Calculations on Zr at the Y position in rhombohedral yttrium oxyfluoride in R-3m, No. 166 with DFT-HSE06 (remark: less sure for a partly filled d or f shell; the carriers may be the host's own; a charge may not be stable; the host's gap may be too narrow; this method missed its lab check) yield a transition level above valence band (0/-1) of 5.99 eV and a transition level below conduction band (0/-1) of 0.64 eV.
Calculations on CH3CH(CH3)O/Ti5Si3(0001), Si/Ti-terminated surface (in-plane cell area 1.44 nm²) with rev-vdW-DF2 (remark: not checked against measurements; the program warned about an electronic state) yield a mean formation energy per adsorbate (0.7 per nm², against CH4(g), H2O(g) and H2(g)) of -0.72 eV, a mean formation energy per adsorbate (1.4 per nm², against CH4(g), H2O(g) and H2(g)) of -0.68 eV, a mean formation energy per adsorbate (2.8 per nm², against CH4(g), H2O(g) and H2(g)) of -0.33 eV, a mean formation energy per adsorbate (3.5 per nm², against CH4(g), H2O(g) and H2(g)) of -0.13 eV, a mean formation energy per adsorbate (4.2 per nm², against CH4(g), H2O(g) and H2(g)) of 0.05 eV and a mean formation energy per adsorbate (4.9 per nm², against CH4(g), H2O(g) and H2(g)) of 0.25 eV.
With rev-vdW-DF2//r2SCAN+rVV10, we obtain for the reaction O-HfI3* + H2O + H2O → O-HfI2(OH)* + HI + H2O (co-reactant's ligand exchange; following O-H* + HfI4 → O-HfI3* + HI; the grafted Hf is bonded to one O and one OH of the surface) on hydroxylated α-cristobalite SiO2(101) with 4.9 single silanols per nm² (A = 1.63 nm² per surface cell) (remark: r2SCAN+rVV10 missed its lab check on barriers; the saddle covers only part of the step; the saddle may be that of another motion) an activation barrier (from the adsorbed state) of 0.95 eV, a transition-state energy (relative to the separated reactants) of -0.69 eV and an overall barrier (largest rise from any state to a later one, desorption included) of 1.67 eV.
With transition-state theory on r2SCAN+rVV10, we obtain for MoO2Cl2 adsorbed on a full inhibitor layer of ethanol (bound by EtOH + OH* → C2H5O* + H2O; 4.5 per nm²) on hydroxylated m-ZrO2(-111) surface (4.5 bridging OH/nm²) (A = 1.33 nm² per cell) (remark: not checked against measurements; with estimated vibrations) a Arrhenius activation energy of molecular desorption (400 °C) of 1.91 eV, a log10 of the prefactor of molecular desorption in s⁻¹ (400 °C) of 18.7, a log10 of the rate constant of molecular desorption in s⁻¹ (250 °C) of 0.3, a log10 of the rate constant of molecular desorption in s⁻¹ (400 °C) of 4.4 and a log10 of the rate constant of molecular desorption in s⁻¹ (550 °C) of 7.0.
With ωB97M-V//ωB97X-D3(BJ), we obtain for the gas-phase ion-pair formation e⁻ + InMe3(OH2) → InMe2(OH2)⁺ + CH3⁻ + e⁻ (remark: not checked against measurements) a thermochemical threshold energy at 0 K of 7.91 eV.
With detailed balance with unit sticking on r2SCAN+rVV10//rev-vdW-DF2, we obtain for Cu(hfac)(vtms) adsorbed on Cu(111) (hfac: hexafluoroacetylacetonate, vtms: vinyltrimethylsilane, SiC5H12) (remark: the same calculation in rev-vdW-DF2 missed its lab check on binding energies) a log10 of the desorption rate constant in s⁻¹ (200 °C) of 0.1, a log10 of the desorption rate constant in s⁻¹ (300 °C) of 3.1 and a log10 of the desorption rate constant in s⁻¹ (400 °C) of 5.2.
Calculations on BaTiO3 in P4mm (tetragonal perovskite structure, in tension along [110], other stresses relaxed) with RPBE (remark: the same calculation in r2SCAN missed its lab check; in r2SCAN the structure is unstable, or nearly so, even before it's strained; another distortion may set in much earlier; earlier instabilities weren't tested) yield an ideal tensile strength (first peak of the true stress) of 41.7 GPa.
With rev-vdW-DF2, we obtain for the reaction Mo((CH3)3CN)N* → MoN* + (CH3)3CN* on Mo/N-terminated β-Mo2N(001) (remark: this method missed its lab check; the program warned about an electronic state) an activation barrier from the adsorbed reactant of 0.93 eV.
With PBE0-D3(BJ)//ωB97X-D3(BJ), we obtain for the gas-phase dissociative ionization e⁻ + MoO2(OMe) → MoO2⁺ + OCH3 + 2 e⁻ (remark: not checked against measurements) a thermochemical threshold energy at 0 K of 12.97 eV.
Calculations on gaseous Hf(MeCp)2 (name: bis(methylcyclopentadienyl)hafnium) with ωB97M-V//ωB97X-D3(BJ) (remark: a ground state's spin is unsure) yield a change in the cation's energy on relaxing from the neutral's geometry of -0.21 eV.
With ωB97M-V//ωB97X-D3(BJ), we obtain for the homogeneous gas reaction in which SnCl2 and Si2H6 swap ligands to yield SnHCl and SiH3SiH2Cl (remark: not checked against measurements) an activation enthalpy at 298 K (from separated reactants, singlet path) of 72.9 kJ/mol.
With LAK on r2SCAN geometries, we obtain for a Ga atom (bonded to 4 O; 2.89 Å from the defect) at an O vacancy holding two H (charge 0; as two H on metals; the missing O was bonded to 1 In and 2 Ga; nearest metals Ga at 1.8 Å, In at 2.2 Å, Ga at 2.5 Å, Ga at 2.9 Å and Ga at 3.5 Å) in amorphous InGaO_x (In/Ga = 3/1) (remark: such values missed their lab check; a learned potential made the glass) a quadrupole coupling C_Q of ⁷¹Ga of 11.1 MHz.
Calculations on Si3Ge:Sn (P-4m2, [Sn] = 1.9×10²⁰ cm⁻³, 1.56% of Ge sites) (ordered alloy, periodically repeated neutral dopants, lattice constants fixed at the undoped r2SCAN values, no SOC) with DFT-r2SCAN (remark: not checked against measurements) yield a shift of the valence band edge on doping (aligned at the host's cores) of 0.007 eV, a spectral weight kept by the valence band edge of 99 %, a share of the valence band edge on Sn of 1.0 %, a shift of the conduction band edge on doping (aligned at the host's cores) of -0.001 eV, a spectral weight kept by the conduction band edge of 100 % and a share of the conduction band edge on Sn of 0.8 %.
With B2GP-PLYP-D3(BJ)//ωB97X-D3(BJ), we obtain for the gas-phase dissociative ionization e⁻ + N2H4 → NH2⁺ + NH2 + 2 e⁻ (parent molecule: hydrazine) (remark: this method's mean absolute error is over its lab check's limit) a thermochemical threshold energy at 0 K of 13.71 eV.
Calculations on the transition state of the gas-phase abstraction reaction between BCl3 and SiH3 to give BCl2 and SiH3Cl (doublet pathway) with ωB97X-D3(BJ) yield a B-Cl distance (breaking bond) of 2.35 Å, a B-Cl Mayer bond order (breaking bond) of 0.37, a Si-Cl distance (forming bond) of 2.13 Å and a Si-Cl Mayer bond order (forming bond) of 0.91.
Calculations on Ge at the Y position in YAG (YAG) in Ia-3d, No. 230 with r2SCAN with HSE06 band edges (remark: a further charge may be stable; this method missed its lab check) yield a highest stable charge of 1 e and a lowest stable charge of -1 e.
Calculations on a C–vacancy defect pair (C_O–V_O) in ordered Hf0.5Zr0.5O2 in Pc, No. 7 (polar orthorhombic phase, Hf and Zr in alternate (001) planes, charge -1, spin 1/2, on the O site with 1 Hf and 2 Zr at a mean 2.11 Å and the O site with 2 Hf and 2 Zr at a mean 2.19 Å, about C1 symmetry, nucleus: O with 2 Zr at 2.06 to 2.20 Å and 1 Hf at 2.09 Å, 3.73 Å from the atom with the most spin) with DFT-HSE06 (remark: this charge is never the stable one) yield a net p spin on the atom (in its PAW sphere) of 0.010 electrons.
Calculations on an In atom (with a share of the trapped electrons; neighbours O at 2.12, 2.14, 2.16 and 2.33 Å; nearest metal In at 2.90 Å; 3.68 Å from the defect) at an O vacancy holding one H (charge -1; as H on metal; the missing O was bonded to 3 In; nearest metals In at 2.0 Å, In at 2.2 Å, In at 2.3 Å, Ga at 3.2 Å and Zn at 3.6 Å) in a-InGaZnO4 at a low density of 4.75 g/cm³ with DFT-r2SCAN (remark: a learned potential made the glass; it may ionize in a larger cell; metals trap two of the electrons, and in HSE06 such forms are almost never as stable as charge +1) yield a gain of s electrons in the atom's sphere (relative to the same atom without the defect) of 0.08.
Calculations on the aqueous conversion of [Co(OH)2(H2O)4] (octahedral, quartet) to [Co(OH)2(H2O)3] (trigonal bipyramidal, quartet) (liquid water as the balancing species) with ωB97M-V/SMD//B3LYP-D4 with 12 explicit outer waters and a learned potential's vibrations (remark: not checked against measurements; unsure by about 10 kJ/mol) yield a standard Gibbs energy change at 25 °C of 1.0 kJ/mol.
Calculations on gaseous Te(OMe)2⁺ (doublet, cation of: dimethoxotellurium) with ωB97X-D3(BJ) yield a shortest Te-O distance (center to ligand) of 1.860 Å, a longest Te-O distance (center to ligand) of 1.877 Å and a O-Te-O angle of 96 degrees.
With ωB97M-V//ωB97X-D3(BJ), we obtain for the gas-phase dissociation C5Me5⁺ → C10H14⁺ (SMILES C=C1C(C)=C(C)C(C)=C1C) + H (parent molecule: pentamethylcyclopentadienyl radical) (remark: not checked against measurements) a dissociation energy at 0 K of 2.43 eV.
With r2SCAN+rVV10, we obtain for Si2H6 adsorbed on amorphous Al2O3 surface bearing 7.2 OH groups per nm² (A = 1.11 nm² per cell) (remark: includes a surface proton's move; one patch of a glass that a learned potential made; the slab has a lower form) a change in the cell's dipole moment on adsorption (positive if its positive end points outward) of -0.04 e Å, a zero-point correction to the adsorption energy of 0.07 eV and a harmonic entropy of adsorption (250 °C, 1 bar) of -148 J/(mol K).
Calculations on the reaction 2 NiCp2(g) + SiH3CH3(g) → Ni2Si(s) + 4 CpH(g) + 1/2 C2H4(g) with optB88-vdW//rev-vdW-DF2 (remark: this method missed its lab check, putting depositions too far uphill) yield an electronic reaction energy of -2.51 eV, a reaction free energy with each gas at 1 bar (200 °C) of -3.39 eV, a reaction free energy with each gas at 1 bar (300 °C) of -3.60 eV and a reaction free energy with each gas at 1 bar (400 °C) of -3.79 eV.
Calculations on an O atom (bonded to 2 In and 1 Ga; 3.04 Å from the defect) at interstitial H (charge +1; as a hydroxyl; nearest metals Ga at 2.5 Å, Zn at 2.6 Å, In at 2.8 Å, In at 2.8 Å and In at 3.0 Å) in amorphous multicomponent oxide with In, Ga and Zn cations in a mole ratio of 2:2:1 with DFT-r2SCAN (remark: such values missed their lab check; a learned potential made the glass) yield a quadrupole coupling C_Q of ¹⁷O of 5.62 MHz and a field-gradient asymmetry η of 0.67.
With transition-state theory with Eckart tunneling on r2SCAN-D4//ωB97X-D3(BJ), we obtain for HfF4 + SiH4 → Hf(SiH3)F3 + HF (silylation, gas phase) (remark: not checked against measurements) a log10 of the rate constant in cm³ molecule⁻¹ s⁻¹ (100 °C, high-pressure limit) of -39.6, a log10 of the rate constant in cm³ molecule⁻¹ s⁻¹ (200 °C, high-pressure limit) of -33.1, a log10 of the rate constant in cm³ molecule⁻¹ s⁻¹ (300 °C, high-pressure limit) of -29.2 and a log10 of the rate constant in cm³ molecule⁻¹ s⁻¹ (400 °C, high-pressure limit) of -26.5.
With r2SCAN+rVV10//rev-vdW-DF2, we obtain for Al(CH2CHCH2)(C2H5)2 on Al/Ni-terminated NiAl(110) (remark: the same calculation in rev-vdW-DF2 missed its lab check on binding energies) a harmonic free energy of adsorption at 10 Pa (200 °C) of -0.31 eV, a harmonic free energy of adsorption at 10 Pa (300 °C) of -0.02 eV and a harmonic free energy of adsorption at 10 Pa (400 °C) of 0.27 eV.
Calculations on a free-standing (100)-cut slab of Pbca TiO2 (brookite) containing 6 layers of metal atoms (indexed with a = 9.2 Å, b = 5.4 Å, c = 5.1 Å, coverage of 1 HF per 28 Å² on each surface) with r2SCAN+rVV10 (remark: not checked against measurements) yield a surface stress along the cell's 5.12 Å edge (positive if tensile) of -3.03 N/m, a surface stress perpendicular to the cell's 5.12 Å edge (positive if tensile) of -0.55 N/m and a magnitude of the shear surface stress along the cell's 5.12 Å edge of 0.00 N/m.
With r2SCAN-D4//ωB97X-D3(BJ), we obtain for the gas-phase dissociation BH2 → BH + H (remark: not checked against measurements) a bond dissociation energy at 0 K of 3.92 eV.
With ωB97M-V//ωB97X-D3(BJ), we obtain for the gas-phase dissociative ionization e⁻ + Ta(NtBu) → Ta⁺ + NtBu + 2 e⁻ (remark: not checked against measurements; an atom's spin-orbit lowering may be too small) a thermochemical threshold energy at 0 K of 13.22 eV.
With optB88-vdW//rev-vdW-DF2, we obtain for the reaction Rh(C2H4)2(Cp)* → Rh(cyclo[CCHCHCHCH])(C2H4)2* + H* on Rh(111) precovered with 10.2 O per nm² (in-plane cell area 1.57 nm²) (remark: the same calculation in rev-vdW-DF2 missed its lab check on clean surfaces' barriers; any barrier to entering the layer is left out) an energy of the transition state relative to the gas-phase reactant of -0.70 eV.
Calculations on randomly located carbon interstitial defects (C_i) in titanium disilicide in Fddd, No. 70 (concentration of 2.9 per 100 host sites) with DFT-PBEsol yield a root-mean-square displacement of the atoms from their lattice sites of 0.11 Å, a largest principal strain against the perfect crystal at equal volume (in any cell, uncertain by up to 2 points) of 1.3 %, a mean number of Si neighbors of an interstitial of 4 and a mean number of Ti neighbors of an interstitial of 0.1.
Calculations on aqueous-phase scission of the indium–oxygen bond in InF2(H2O)-OIn(OH)2(H2O) (a molecular model for In2O3) by the HF2⁻ ion (pathway with the entering group first bound to the metal, at 1 M etchant with 3 more explicit waters) with r2SCAN-D4/SMD//B3LYP-D4 (remark: this method missed its lab check; the metal has fewer neighbors than in many solids, so may react far more easily than its film; the metal may hold too few waters; ωB97M-V's barriers on metals are below measured ones; forms with a further bridge, which can be much lower, were left out) yield a Gibbs energy barrier at 25 °C (largest rise from the reactants or any minimum reached first) of 45.4 kJ/mol and a log10 of the Eyring rate per bond in s⁻¹ (25 °C, 1 mol/L of etchant) of 4.8.